gray antimony (Sb), (10-11) slab, slab thickness = 10.8 Å by PBE (remark: doubtful) => density of states within about 0.2 eV of the Fermi level 0.147 states/eV per atom